Calculated properties

Formula & Space group & Method & Formation energy [eV per atom] \\
\hline
SrZn2Ge2 & P4/nmm & DFT (r2SCAN) & -0.42 \\